DFT results

compound  system  theory  remark  result
(2×2)-O/Ru(0001) (0.25 ML, hcp hollow)  C atom (bonded to 2 F, and to 2 Ru of the surface) of intact adsorbed CF2, coverage 0.99 per nm²  r²SCAN on r²SCAN+rVV10 geometries  at best metastable, as a reacted form is lower  Bader charge of C (ground state) 0.88 e; Bader charge of C (with the core hole, counting its charge) 0.25 e; adsorbate's gain of Bader electrons with the core hole (which overstates the charge transfer) 1.06
a-HfO<sub>2</sub> (6.7 OH/nm²)  C atom (in C6H19AlN3; bonded to 3 H and N; one of 6 alike) of reacted Al(NMe2)3 (turned into C6H19AlN3 (with H from the slab, on Hf and O)), coverage 0.84 per nm²  r²SCAN on r²SCAN+rVV10 geometries  one small patch, and a learned potential made the glass; other products may be lower  Bader charge of C (ground state) 0.33 e; Bader charge of C (with the core hole, counting its charge) -0.79 e; adsorbate's gain of Bader electrons with the core hole (which overstates the charge transfer) 0.11; range of the initial-state C 1s shifts over the like atoms (highest less lowest) 0.84 eV
clean α-Al<sub>2</sub>O<sub>3</sub>(1-102) slab  C atom (bonded to 2 H, C and S) of intact adsorbed EtSH, coverage 0.82 per nm²  r²SCAN on r²SCAN+rVV10 geometries  at best metastable, as a reacted form is lower  Bader charge of C (ground state) -0.09 e; Bader charge of C (with the core hole, counting its charge) -1.08 e; adsorbate's gain of Bader electrons with the core hole (which overstates the charge transfer) 0.16